Task: estimate the PET-MAD-S 1.6 (machine-learned potential) result for cubic Sr₃SnS₄ [Pm3̄m, No. 221] (remark: without LO-TO splitting).
Answer: top optical phonon 220 cm⁻¹

Q: What does SOGGA give for cubic MgIrRhAl [F4̄3m, No. 216] (under biaxial strain of +1% in the (001) plane)?
A: The volume is 13.9 Å³ per atom.

Q: What does LDA give for trigonal VPt₂Te₆ [P3̄m1, No. 164]?
A: The net moment is 0.18 μB per atom.

Task: estimate the r2SCAN+D3(BJ) result for dimorphite (As₄S₃) [Pnma, No. 62] (0.5 GPa).
Answer: mean electron mass 0.96 electron masses

Q: What does BEEF-vdW give for PbHgTe2 [P4/mmm]?
A: The density of states within about 0.2 eV of the Fermi level is 0.561 states/eV per atom.

Q: What does r2SCAN give for TiMo4 [C2/m] (+3% biaxial strain in the (010) plane, other dimensions held)?
A: The mean distance to the nearest neighbour is 2.721 Å, the shortest distance from Ti to its first shell of neighbours is 2.775 Å and the longest distance from Ti to its first shell of neighbours is 2.859 Å.

Task: estimate the PBE0 result for CaAu2GeS2Se2 [C2] (+1.2% biaxial strain in the (100) plane).
Answer: computed band gap 2.49 eV

Task: estimate the PBEsol result for trigonal ordered Mg₀.₂₅Zn₀.₇₅S [P3m1, No. 156].
Answer: lattice constant a 3.832 Å, lattice constant c 12.59 Å, density 3.615 g/cm³ and mean distance to the nearest neighbour 2.333 Å

Task: estimate the RPA@r2SCAN result for hexagonal LiTaO₂ [P6₃/mmc, No. 194] (remark: doubtful: it includes the strain energy of another functional's geometry).
Answer: energy of formation -2.58 eV per atom

Task: estimate the r2SCAN result for orthorhombic Ba₂CaAu [Pmmn, No. 59].
Answer: lattice constant b 11.32 Å, lattice constant c 7.447 Å, density 4.737 g/cm³, mean distance to the nearest neighbour 3.168 Å, shortest distance from Ca to its first shell of neighbours 2.955 Å and longest distance from Ca to its first shell of neighbours 2.955 Å

Q: What does HSE06+D3(BJ) give for RuO4 [C2/c] (-3% biaxial strain in the (100) plane, other dimensions held)?
A: The computed smallest direct gap is 3.480 eV.

Q: What does r2SCAN give for monoclinic Mn₂Ag₂AsS₆ [C2/m, No. 12] (non-spin-polarized)?
A: The density of states within about 0.4 eV of the Fermi level is 0.459 states/eV per atom.